Computed values

r2SCAN+rVV10 run on alpha-cristobalite SiO2 (101) surface carrying 4.9 × 10¹⁴ single silanols/cm², band of the antisymmetric Si-O stretch of O bonded to two Si (one mode per cell) at the reacting site before the step O-SiMe3* + MoO2Cl2 → O-MoO2Cl* + SiMe3Cl (earlier: SiMe3(NMe2) binds at O-H and loses NMe2 as HNMe2), computational cell 1.6 nm² in area finished: average interatomic distance in the bonds that stretch = 1.626 Å, Cartesian interatomic force constant along the bond = 25.6 eV/Å²
rev-vdW-DF2 run on hydroxylated monoclinic HfO2(-111), with 2.3 terminal OH and 2.3 bridging OH per nm², band of the Hf-N stretch of NH bonded to C and Hf (mixed with the skeletal bend at C bonded to two C and N; skeletal bend at Hf bonded to N and six O; the lower in wavenumber of 2 such; one mode per cell) at the reacting site after the step OH* + aniline → NHPh* + H2O, 1.3 nm² cell (remark: the product may have lower forms) finished: average interatomic distance in the bonds that stretch = 2.143 Å
rev-vdW-DF2 run on (0001) surface of β-Si3N4 bearing 6.0 NH2 and 6.0 NH per square nanometer, band of the Si-N stretch of NH2 bonded to Si (mixed with the motion of the slab's own bonds; rock of NH2 bonded to Si; 5 modes per cell) at the reacting site after the step N-H* + HfI4 → N-HfI3* + HI, computational cell 1.5 nm² in area (remark: the product may have lower forms) finished: average interatomic distance in the bonds that stretch = 1.732 Å
r2SCAN+rVV10 run on OH-terminated amorphous InGaZnO4 (6.9 OH nm⁻²), band of the antisymmetric Ga-O stretch of O bonded to three Ga and Zn (mixed with the Zn-O stretch of O bonded to three Ga and Zn; one mode per cell) at the reacting site before the step O-GaMe2* + H2O → O-GaMe(OH)* + CH4 (earlier: GaMe3 binds at O-H and loses Me as CH4), computational cell 1.2 nm² in area (remark: one small patch, and a learned potential made the glass) finished: average interatomic distance in the bonds that stretch = 2.005 Å, Cartesian interatomic force constant along the bond = 4.5 eV/Å²